When substitutional P on the S site (site 4 of 4) in W2VReS8 (Pmm2) (1 in every 16 substituted) is calculated with r²SCAN+D3(BJ), the substitutional energy is 1.80 eV.
When NiB(110) (I41/amd) (slab thickness = 4.1 Å) is calculated with DFT-HSE06, the mean density of states in a window of roughly ±0.2 eV centred on EF is 0.217 states/eV per atom.